With DD-PBE0 on HSE06 geometries, we obtain for Cl at the O position next to N at the O position in baddeleyite (zirconium(IV) oxide) (charge +1, spin 1/2, on the O site with 3 Zr at a mean 2.09 Å and the O site with 3 Zr at a mean 2.09 Å, about C1 symmetry, nucleus: Zr with 6 O at 2.06 to 2.30 Å and 1 N at 2.16 Å, 2.16 Å from the atom with the most spin) (remark: this charge is never the stable one) a ⁹¹Zr nuclear quadrupole coupling constant (NQCC) of -23.6 MHz and an atomic spin population (Voronoi partitioning) of 0.007 electrons.

Calculations on P at the Si position next to a Zr vacancy in zircon (ZrSiO4) (charge 0, spin 1/2, about C1 symmetry, nucleus: Zr with 8 O at 2.12 to 2.28 Å, 4.22 Å from the atom with the most spin) with PBEsol on HSE06 geometries (remark: this charge is never the stable one) yield a ⁹¹Zr nuclear quadrupole coupling constant (NQCC) of 13.5 MHz and an atomic spin population (Voronoi partitioning) of 0.000 electrons.

Calculations on Ga at the Hf position next to H at an interstitial site in ordered Hf0.5Zr0.5O2 in Pc, No. 7 (polar orthorhombic phase, Hf and Zr in alternate (001) planes, charge -1, spin 1/2, about C1 symmetry, nucleus: Zr with 7 O at 2.03 to 2.28 Å, 3.28 Å from the atom with the most spin) with HSE (remark: this charge is never the stable one) yield a ⁹¹Zr nuclear quadrupole coupling constant (NQCC) of -23.3 MHz, an EFG asymmetry (V_xx − V_yy)/V_zz of 0.82, an atomic spin population (Voronoi partitioning) of 0.004 electrons, a site-projected net spin of s character (PAW sphere) of 0.001 electrons and an integrated d spin density inside the atomic PAW sphere of 0.002 electrons.

Calculations on Y at the Hf position next to Zr at the Hf position in HfO2 (hafnium(IV) oxide) in Pca2_1, No. 29 (charge +1, spin 1, about C1 symmetry, nucleus: Zr with 7 O at 2.03 to 2.26 Å, part of the defect, 4.37 Å from the atom with the most spin) with r2SCAN on HSE06 geometries (remark: the electron may be partly the host's own) yield a ⁹¹Zr nuclear quadrupole coupling constant (NQCC) of -17.0 MHz and an atomic spin population (Voronoi partitioning) of 0.000 electrons.